DFT results

## Mg3ZnSeTe3 (Cm), +1.5% biaxial strain in the (100) plane, other dimensions held
PBEsol results
lowest optical phonon at the zone centre (negative if imaginary): 40.15 cm⁻¹

## PbRuF6 (R-3)
r2SCAN results
net magnetic moment: 0.25 μB per atom